DFT results

trigonal Sb11Sn (space group P3m1, #156) by r²SCAN+rVV10 → states at the Fermi level 0.25 per eV per atom
rhombohedral Ce3MgRb3Se8 (space group R-3m, #166) by r²SCAN+rVV10 → states at the Fermi level 0.94 per eV per atom
La5Pd6In11 (space group Cmmm) by DFT (r2SCAN) → states at the Fermi level 0.34 per eV per atom
tetragonal AlAu2Ti (space group P4/mmm, #123) by DFT (r2SCAN) → states at the Fermi level 0.47 per eV per atom